Simulation summary

reaction [Co(H2O)6]³⁺ + H2PO4⁻ ⇌ [Co(H2PO4)(H2O)5]²⁺ + H2O in aqueous solution, ligand, in any protonation state: phosphate by ωB97M-V/SMD//B3LYP-D4 with no outer waters (remark: this method missed its lab check; the method's mean absolute error on like measurements is 8.1 log units) => log₁₀ K_bind (25 °C) 12.2, ΔG°_rxn(25 °C) -69.7 kJ/mol
solution-phase equilibrium C6H5O⁻ + [Cu(H2O)6]²⁺ ⇌ [Cu(C6H5O)(H2O)5]⁺ + H2O (solvent: water), ligand, in any protonation state: phenolate by LC-ωPBE-D3(BJ)/SMD//B3LYP-D4 with no outer waters (remark: the same calculation in ωB97M-V/SMD missed its lab check; the method's mean absolute error on like measurements is 8.8 log units) => log₁₀ K_bind (25 °C) 12.5